Q: What does GGA-PBEsol give for LaYAl2O6 [R32, no. 155] (remark: doubtful: the cell and its end members may not have kept one structure)?
A: The YAlO3–LaAlO3 mixing energy (R-3c endmembers as reference) is 15.29 meV per atom.